First-principles data

According to r2SCAN, an O atom (bonded to 3 In and 1 Ga; 3.98 Å from the defect) at an O vacancy with one H 6.8 Å away (charge +1; as H on metal; the missing O was bonded to 2 In, 1 Ga and 1 Zn; the metals nearest to the vacant site are Zn at 1.9 Å, In at 1.9 Å, Ga at 2.3 Å, In at 2.5 Å and In at 3.4 Å) in amorphous multicomponent oxide with In, Ga and Zn cations in a mole ratio of 3:2:1 (remark: such values missed their lab check; a learned potential made the glass; includes a lasting rearrangement of the glass) has a ¹⁷O NMR quadrupolar coupling parameter C_Q of 2.10 MHz and a quadrupolar asymmetry parameter η_Q of 0.09.
At the r2SCAN level, potassium interstitial in amorphous TaC (initially placed in the largest voids and relaxed, averaged over sites) (remark: a learned potential made the glass) shows a net atomic charge of K from Bader analysis, saddle point of the easiest hop of 0.58 e, a Bader volume of K at the transition state of the easiest hop of 14.0 Å³, a magnetic moment of K at the saddle point of the jump with the lowest migration barrier of 0 μ_B and a K nearest-neighbor distance in the transition state of the easiest hop of 2.50 Å.